compound  symmetry  system  functional  valence band maximum below the vacuum level [eV]
KYGeO4  Pnma  (0 1 0) slab  r2SCAN+rVV10  5.57